First-principles data

[r²SCAN] SrMn2VO6 (space group C2/m, #12): magnetization M = 0.90 μB/atom
[GGA-PBE] In3AlP2As2 (space group R3m), +1.5% uniaxial strain along [1-100], other dimensions held: average nearest-neighbor distance ⟨d_NN⟩ = 2.555 Å, shortest In nearest-neighbour distance = 2.580 Å, longest center-to-vertex distance in the In coordination polyhedron = 2.692 Å